Computed values

DFT-r2SCAN gives the (001) Mg<sub>5</sub>Rh<sub>4</sub>Ga<sub>2</sub> surface [P-1] (thickness t = 14.9 Å) a γ<sub>surf</sub> of 1.69 J/m2.

r²SCAN+rVV10 gives the (110) TiAg<sub>2</sub>Al surface [P4/mmm] (thickness t = 8.4 Å) (remark: doubtful: it includes the strain energy of another functional's geometry) a γ<sub>surf</sub> of 1.54 J/m2.

DFT-r2SCAN predicts that the (001) Co<sub>3</sub>Si surface [Cmcm] (thickness t = 5.5 Å) has a γ<sub>surf</sub> of 2.38 J/m2.

vdW-DF-C09 gives the (11-20) surface of VCo2NiSi5 [P3m1] (7.5 Å film) (remark: doubtful: it includes the strain energy of another functional's geometry) a γ<sub>surf</sub> of 2.37 J/m2.

DFT-PBEsol gives the (100) surface of Zr3GaO [Cmcm] (3.5 Å film) a γ<sub>surf</sub> of 1.88 J/m2.

r²SCAN+rVV10 gives the (010) LaY<sub>5</sub>Sb<sub>6</sub> surface [C2/m] (thickness t = 19.6 Å) (remark: doubtful: it includes the strain energy of another functional's geometry) a γ<sub>surf</sub> of 1.31 J/m2.

DFT-PBEsol predicts that the (100) BaGa<sub>2</sub>Al<sub>4</sub> surface [Cmmm] (thickness t = 9.0 Å) has a γ<sub>surf</sub> of 0.83 J/m2.

DFT-PBEsol predicts that the (110) Ca<sub>3</sub>AgIn<sub>2</sub> surface [P4/mmm] (thickness t = 5.2 Å) has a γ<sub>surf</sub> of 0.66 J/m2.

DFT-PBEsol predicts that the (100) Ag<sub>2</sub>S<sub>3</sub> surface [Fdd2] (thickness t = 9.0 Å) has a γ<sub>surf</sub> of 0.38 J/m2.

DFT-r2SCAN gives the (110) Rb<sub>2</sub>KCoH<sub>6</sub> surface [Fm-3m] (thickness t = 5.9 Å) a γ<sub>surf</sub> of 0.41 J/m2.

EAM (force field) predicts that the (0001) surface of TaCo2Ni [R-3m] (6.2 Å film) has a γ<sub>surf</sub> of 2.06 J/m2.

DFT-PBEsol gives the (100) surface of CaRhSi [P4/nmm] (6.1 Å film) a γ<sub>surf</sub> of 1.33 J/m2.

DFT-r2SCAN predicts that the (010) Sr<sub>3</sub>Ir<sub>2</sub>Ga<sub>4</sub> surface [C2/m] (thickness t = 6.7 Å) has a γ<sub>surf</sub> of 0.95 J/m2.

OFR2 predicts that the (100) SrPdZnGe<sub>2</sub> surface [I-4m2] (thickness t = 8.5 Å) (remark: doubtful: it includes the strain energy of another functional's geometry) has a γ<sub>surf</sub> of 1.04 J/m2.

DFT-PBEsol predicts that the (010) ordered AlP<sub>0.8</sub>Sb<sub>0.2</sub> surface [Cm] (thickness t = 4.0 Å) has a γ<sub>surf</sub> of 0.71 J/m2.

DFT-PBEsol gives the (110) Ta<sub>2</sub>Nb<sub>2</sub>Ru surface [I4/mmm] (thickness t = 4.5 Å) a γ<sub>surf</sub> of 2.67 J/m2.

PET-MAD-S 1.6 (machine-learned potential) predicts that the (010) ordered In<sub>0.5</sub>Al<sub>0.5</sub>S surface [Ima2] (thickness t = 13.5 Å) has a γ<sub>surf</sub> of 0.43 J/m2.

EAM (force field) gives the (001) FePd<sub>5</sub>Cu<sub>6</sub> surface [Immm] (thickness t = 11.5 Å) a γ<sub>surf</sub> of 1.62 J/m2.

HSE12 gives the (11-20) Cr<sub>2</sub>GaC surface [R-3m] (thickness t = 8.5 Å) (remark: doubtful: it includes the strain energy of another functional's geometry) a γ<sub>surf</sub> of 1.62 J/m2.

PET-OMat-S (machine-learned potential) gives the (110) surface of MnPd2Sn [Fm-3m] (8.9 Å film) a γ<sub>surf</sub> of 0.96 J/m2.

PET-MAD-S 1.6 (machine-learned potential) gives the (010) Si<sub>5</sub>CGe<sub>4</sub> surface [Cm] (thickness t = 7.5 Å) a γ<sub>surf</sub> of 1.30 J/m2.

PET-MAD-S 1.6 (machine-learned potential) gives the (010) surface of Ir2Si [Pnma] (4.0 Å film) a γ<sub>surf</sub> of 2.30 J/m2.

DFT-PBEsol predicts that the (11-20) surface of Cd3S2Te [P3m1] (8.5 Å film) has a γ<sub>surf</sub> of 0.28 J/m2.

DFT-r2SCAN gives the (11-20) Ir<sub>2</sub>CoPt surface [R3m] (thickness t = 8.1 Å) (remark: doubtful) a γ<sub>surf</sub> of 2.59 J/m2.